Calculated properties

| compound | symmetry | case | method | remark | work function φ [eV] | measured |
|---|---|---|---|---|---|---|
| ordered Ta0.5Nb1.5CS2 | - | freestanding sheet | rev-vdW-DF2 | doubtful | 5.8 | - |
| TiSb2 | I4/mcm | (101) surface, 10.8 Å film | LDA | - | 4.3 | - |
| TiTaAl4 | Amm2, No. 38 | (010) face, 5.8 Å thick layer | PBE | - | 4.3 | - |
| FeMoSi2 | - | (001) thin film, ≈9-Å-thick layer with the outermost Mo substituted by Cr, indices in the ordered crystal's lattice basis | PBEsol | - | 4.2 | - |
| NiCu2 | - | (010) thin film, around 7 angstroms thick, outermost copper swapped out for gold | PBEsol | - | 5.4 | - |
| MoPt | - | (100) thin film, film thickness ca. 9 Å, {0001} surface in the underlying hexagonal setting, Ti substitution at the outermost Mo positions | PBEsol | - | 4.7 | - |
| In6Al | C2/m, No. 12 | (100) face, 17.5 Å thick layer | LDA | - | 4.1 | - |
| HfTa2C3 | I4/mmm, No. 139 | (110) face, 4.5 Å thick layer | PBE | - | 3.2 | - |
| W6Mo | R-3, No. 148 | (11-20) face, 6.0 Å thick layer | PW91 | - | 4.1 | - |
| Sc2PtZn | Fm-3m, No. 225 | (110) face, 6.9 Å thick layer | PBEsol | - | 3.7 | - |
| HfTiSe4 | C2/m | sheet, 2 layers | LDA | - | 5.6 | - |
| GeSb2Te4 | R3m, No. 160 | freestanding sheet, 2-layer | rev-vdW-DF2 | doubtful | 4.4 | - |
| NaTl | - | (001) film, about 8 Å thick, with Mg for the outermost Na | PBEsol | - | 3.7 | - |
| PdNiSi2 | Pmm2, No. 25 | (110) face, 6.8 Å thick layer | r²SCAN | - | 4.8 | - |
| ordered ThSi0.5Ge0.5 | - | (010) thin film, ≈12-Å-thick layer with the outermost Th substituted by Zr, indices in the ordered crystal's lattice basis | r²SCAN | - | 3.9 | - |
| CoNiAs2 | P-3m1, No. 164 | (11-20) face, 5.4 Å thick layer | r²SCAN | - | 5.0 | - |
| Mg2Pb | - | (110) thin film, around 10 angstroms thick, outermost lead swapped out for cadmium | PBE | - | 3.8 | - |
| CoCu | P-6m2, No. 187 | (11-20) face, 7.4 Å thick layer | PBEsol | - | 4.5 | - |
| VWSi4 | Cmmm, No. 65 | (010) face, 7.8 Å thick layer | PBE | - | 4.4 | - |
| GdFeO3-type SrRuO3 | - | (100) face, 11.0 Å thick layer | PBE | - | 4.6 | SrRuO3 (Pnma): work function = 5.3 eV (approximate value) |
| Fe3Sn | - | (0001) thin film, around 8 angstroms thick, outermost tin swapped out for rhenium | PBEsol | doubtful | 4.9 | - |
| CoSi2 | - | (110) thin film, approximately 8 Å thick | BLYP | - | 4.5 | - |
| 1T-PtSe2 | P-3m1, No. 164 | freestanding sheet, 3-layer | LDA | - | 4.9 | - |
| ordered Hf0.5Zr0.5SeTe | P2/m, No. 10 | freestanding sheet, 2-layer | r²SCAN | doubtful | 5.1 | - |
| ScBSe3 | I-4m2, No. 119 | (100) face, 7.2 Å thick layer | LDA | - | 5.8 | - |
| VMoN2 | P63/mmc | (11-20) surface, 5.6 Å film | r²SCAN | - | 3.9 | - |
| PtSeTe | P3m1, No. 156 | (11-20) face, 7.9 Å thick layer | PBE | - | 5.0 | - |
| TiPtSi2 | - | (010) thin film, film thickness ~11 Å, plane indexed on the ordered lattice | rVV10 | - | 4.2 | - |
| AuCuSn2 | P-3m1, No. 164 | (10-10) face, 3.7 Å thick layer | PBEsol | - | 4.4 | - |
| L11 NiCu | R-3m, No. 166 | (10-10) face, 6.4 Å thick layer | r²SCAN | - | 4.8 | - |
| ReSTe | P63mc, No. 186 | freestanding sheet, layer count 1 | PBE+D3(BJ) | doubtful | 3.8 | - |
| AgAl | I41/amd, No. 141 | (001) face, 10.5 Å thick layer | WC | - | 4.5 | - |